First-principles data

diamond cubic Si, Ta_Si, charge -1, spin 1, about Td symmetry, nucleus: Si with 4 Si at 2.35 to 2.36 Å, 7.72 Å from the atom with the most spin, mean of 12 alike
functional: r²SCAN on HSE06 geometries
site spin magnetisation (Voronoi-cell integration): 0.002 electrons

m-HfO2, S_O, charge -1, spin 1/2, on the O site with 3 Hf at a mean 2.08 Å, about C1 symmetry, nucleus: Hf with 7 O at 2.05 to 2.26 Å, 5.58 Å from the atom with the most spin
functional: DD-PBE0 on HSE06 geometries
site spin magnetisation (Voronoi-cell integration): 0.006 electrons

4H-SiC (space group P63mc), As on Si's site next to a vacancy of Si, 4H polytype, charge -1, spin 1, on the quasi-cubic site of Si and the quasi-cubic site of Si, about C1 symmetry, nucleus: Si with 4 C at 1.83 to 1.90 Å, 4.92 Å from the atom with the most spin
functional: r²SCAN on HSE06 geometries
site spin magnetisation (Voronoi-cell integration): 0.004 electrons

Si2N2O (space group No. 36), (O_N + V_N) complex, charge -1, spin 1/2, about C1 symmetry, nucleus: Si with 1 O at 1.63 Å and 3 N at 1.71 to 1.73 Å, 5.26 Å from the atom with the most spin
functional: HSE06 hybrid DFT
site spin magnetisation (Voronoi-cell integration): 0.013 electrons
s-orbital spin population in the atom's PAW sphere: 0.003 electrons
p contribution to the site's PAW-sphere spin magnetisation: 0.005 electrons
d-projected spin magnetization within the atom's PAW sphere: 0.002 electrons